Computed values

[ωB97M-V/SMD//B3LYP-D4] reaction of Si(NH2)3-NHSi(NH2)3 (SiN cluster model) with liquid water to break the Si-N bond, in neat water with 3 additional explicit waters, associative route (remark: this method missed its lab check): Gibbs energy of the product complex relative to the separated reactants (25 °C) = -48.9 kJ/mol